Calculated properties

## F-loss channel forming TaF3Cl⁻ in DEA to gaseous TaF4Cl
r2SCAN-D4//ωB97X-D3(BJ) results
remark: not checked against measurements
Eth (thermochemical, 0 K): 4.31 eV

## 2,2,6,6-tetramethyl-3,5-heptanedione (enol) adsorbed on Si(100)-(2×1), with one Cl on each dimer atom, non-dissociative adsorption, θ = 0.42 nm⁻²
r2SCAN+rVV10 results
closest nonbonded contact between adsorbate H and surface Cl: 2.77 Å

## amorphous In-Ga-Zn oxide (In:Ga:Zn = 2:2:1), In atom (neighbours O at 2.02, 2.07, 2.09, 2.23 and 2.37 Å; nearest metal Ga at 3.28 Å; 2.66 Å from the defect) at interstitial H (charge +1; as a hydroxyl; nearest metals Ga at 2.4 Å, In at 2.6 Å, In at 2.7 Å, In at 3.0 Å and Ga at 3.3 Å)
HSE06 on r2SCAN geometries results
remark: such values missed their lab check, which had only other elements; a learned potential made the glass; includes a lasting rearrangement of the glass
¹¹⁵In nuclear quadrupole coupling constant (C_Q): -324 MHz
ηQ: 0.87

## holes self-trapped as a peroxide in the +2 charge state in amorphous indium zinc oxide (In:Zn atomic ratio 5:1), on atoms within a few Å of an O site at the top of the valence band, originally bonded to Zn at 1.97 Å, Zn at 1.98 Å, In at 2.18 Å, Zn at 2.19 Å, In at 2.61 Å
r²SCAN results
remark: a learned potential made the glass; not checked against measurements, and a related check on crystals missed; a single hole may be bound too weakly; one site in one model; the holes would rather be in the valence band
effective correlation energy U: 0.13 eV

## additional H atom in a-Ta50N32O18, single cell, lowest-energy site, Ta neighbors at 1.93, 2.01 and 2.07 Å
r²SCAN results
remark: a learned potential made the glass
lowest of the three local vibrational mode (LVM) frequencies of H in the frozen host: 1015 cm^-1
middle of the three H normal-mode frequencies in a rigid host: 1142 cm^-1
H vibrational frequency (frozen host, highest of three modes): 1365 cm^-1

## wurtzite AlN with Sc on 27.1% of the cation sites, (0001) film at +1% biaxial strain, one quasi-random Al35Sc13N48 cell, uniform polarization reversal through the layered hexagonal structure
HSE06 on r2SCAN+rVV10 geometries results
remark: not checked against measurements
energy barrier to polarisation reversal, ΔEb: 205.4 meV per formula unit

## amorphous WO3 with an OH density of 4.1 nm⁻², as a model of native W oxide, reaction Ru(cymene)(chd) → C16H21Ru* + H* (by C-H scission; Ru(cymene)(chd) = (1,3-cyclohexadiene)(p-cymene)ruthenium), surface cell area 1.46 nm², p = 10 Pa
transition-state theory on rev-vdW-DF2//r2SCAN+rVV10 results
remark: this method missed its lab check on sticking probabilities; a lower path may exist; an electron probably moves on adsorption; one patch of a glass that a learned potential made; the adsorbed molecule is an ion; the product can fall back, so it assumes a further step that takes 1 s; with estimated vibrations
log₁₀ of the net reaction rate per surface site (s⁻¹) at 150 °C, side reactions ignored: -19.0
log₁₀ of the net reaction rate per surface site (s⁻¹) at 250 °C, side reactions ignored: -18.4
log₁₀ of the net reaction rate per surface site (s⁻¹) at 350 °C, side reactions ignored: -18.0
log₁₀ of the net reaction rate per surface site (s⁻¹) at 450 °C, side reactions ignored: -17.7

## pentatungsten trisilicide in I4/mcm, tetragonal, r2SCAN-optimized geometry
LAK + Boltzmann transport with a constant mean free path results
remark: not checked against measurements
transverse ordinary magnetoresistance Δρ/ρ0 (three-axis mean, B × mean free path = 100 T·nm): 1.9 %
transverse ordinary magnetoresistance Δρ/ρ0 (three-axis mean, B × mean free path = 1000 T·nm): 51 %
longitudinal orbital magnetoresistance Δρ/ρ at Bℓ = 100 T nm, averaged over three axes: 0.67 %
longitudinal orbital magnetoresistance Δρ/ρ at Bℓ = 1000 T nm, averaged over three axes: 11 %

## the reaction Rh(hfac)(CO)2(g) + 9/2 HCHO(g) → Rh(s) + 3/2 C2H2(g) + 17/2 CO(g) + 1/2 H2(g) + 6 HF(g), hfac: hexafluoroacetylacetonate
r2SCAN+rVV10//rev-vdW-DF2 results
remark: this method missed its lab check, putting depositions too far uphill
electronic energy change of the reaction, ΔE: 6.30 eV
reaction Gibbs energy at 200 °C with all gaseous species at partial pressures of 1 bar: -2.29 eV
reaction Gibbs energy at 300 °C with all gaseous species at partial pressures of 1 bar: -3.93 eV
reaction Gibbs energy at 400 °C with all gaseous species at partial pressures of 1 bar: -5.57 eV

## restructured a-Al2O3 with OH groups after adsorption of 7.2 HCl molecules per nm², surface area of 1.11 nm² per cell
r2SCAN+rVV10 results
remark: a rebuilt layer, which a real surface needn't reach; one patch of a glass that a learned potential made
mean Bader charge before modification of surface O bonded to 1 H of the added atoms: -1.62 e
⟨q_Bader⟩ after modification, surface O coordinated by 1 added H: -1.47 e
initial mean bond distance to back-bonded Al neighbours, intact bonds, for surface O that takes up 1 added H: 1.828 Å
mean bond distance from surface O carrying 1 added H to its back-bonded Al neighbors, intact bonds, after modification: 1.821 Å

## hydroxylated (-111) surface of monoclinic HfO2 with 2.3 terminal OH/nm² and 2.3 bridging OH/nm², band of the bend of OH bonded to Hf (one mode per cell) at the reacting site before the step O-H* + SiMe3(NMe2) → O-SiMe3* + HNMe2, in-plane cell area of 1.3 nm²
GGA-PBEsol results
remark: such values missed their lab check in r2SCAN+rVV10
harmonic vibrational wavenumber ν̃: 685 cm^-1

## reduced-density amorphous InGaZnO4 (ρ = 5.24 g cm⁻³), Zn atom (neighbours O at 1.94 and 1.96 Å; H at 1.75 Å; nearest metal Ga at 2.56 Å; 1.34 Å from the defect) at an O vacancy holding one H (charge -1; as H on metal; the missing O was bonded to 1 Ga and 2 Zn; nearest metals Zn at 1.3 Å, Zn at 1.6 Å, Ga at 1.7 Å, In at 3.1 Å and Zn at 3.5 Å)
HSE06 ΔSCF on r2SCAN geometries results
remark: not checked against measurements; a learned potential made the glass; metals trap two of the electrons, and in HSE06 such forms are almost never as stable as charge +1; without the cell's charged background, about 0.2 eV higher per unit of positive charge
XPS chemical shift ΔEb of the Zn 2p level relative to its mean in the defect-free film: 0.01 eV